First-principles data

Within strained cells' levels (r²SCAN, without spin-orbit coupling), GeSbTe (space group P3m1) (temperature: 300, bands: hse06, carriers: electrons, doping: 19) is found to have a CBM deformation potential E$_{def}$ of 3.5 eV.
In4Te2S (space group Pnnm) (temperature: 300, bands: hse06, carriers: electrons, doping: 19) was studied in strained cells' levels (r²SCAN, without spin-orbit coupling), where its CBM deformation potential E$_{def}$ equals 1.8 eV.
Within strained cells' levels (r²SCAN, without spin-orbit coupling), ZrI$_2$ (space group P6$_3$/mmc) (temperature: 600, bands: hse06, carriers: electrons, doping: 19) is found to have a CBM deformation potential E$_{def}$ of 1.8 eV.
Within strained cells' levels (r²SCAN, without spin-orbit coupling), Cd$_4$In$_6$Sb$_{12}$Te (space group I$\bar{4}$3m) (temperature: 300, bands: hse06, carriers: electrons, doping: 19) is found to have a CBM deformation potential E$_{def}$ of 2.9 eV.
ZnSb$_2$ (space group P4$_1$2$_1$2) (temperature: 600, bands: hse06, carriers: electrons, doping: 19) was studied in strained cells' levels (r²SCAN, without spin-orbit coupling), where its CBM deformation potential E$_{def}$ equals 1.6 eV.
Within strained cells' levels (r²SCAN, without spin-orbit coupling), Na2InAlSn4 (space group Cc) (temperature: 900, bands: hse06, carriers: electrons, doping: 19) is found to have a CBM deformation potential E$_{def}$ of 0.7 eV.
Ge$_3$Te$_2$Se (space group P3m1) (temperature: 900, bands: hse06, carriers: electrons, doping: 19) was studied in strained cells' levels (r²SCAN, without spin-orbit coupling), where its CBM deformation potential E$_{def}$ equals 3.0 eV.
CsKIn$_2$Sb$_8$ (space group Pmn2$_1$) was studied in strained cells' levels (r²SCAN, without spin-orbit coupling), where its CBM deformation potential E$_{def}$ equals 3.6 eV.
AgAuGeSe$_3$ (space group Cc) (temperature: 600, bands: hse06, carriers: electrons, doping: 19) was studied in strained cells' levels (r²SCAN, without spin-orbit coupling), where its CBM deformation potential E$_{def}$ equals 2.5 eV.
CuGe2P3 (space group Cc) (temperature: 600, bands: hse06, carriers: electrons, doping: 19) was studied in strained cells' levels (r²SCAN, without spin-orbit coupling), where its CBM deformation potential E$_{def}$ equals 3.2 eV.
Within strained cells' levels (r²SCAN, without spin-orbit coupling), Na$_2$In$_2$Sb$_7$As (space group P2$_1$/m) (temperature: 600, bands: hse06, carriers: electrons, doping: 19) is found to have a CBM deformation potential E$_{def}$ of 3.1 eV.
Within strained cells' levels (r²SCAN, without spin-orbit coupling), AgAuSiSe$_3$ (space group P2$_1$/c) is found to have a CBM deformation potential E$_{def}$ of 1.9 eV.